Computed values

According to DFT (PBEsol), ScGa2AlN4 (No. 65) has a B_0 of 230 GPa.
According to MACE-MPA-0 (machine-learned potential), Ta4Mo3Pt (Pmmm) has a B_0 of 260 GPa.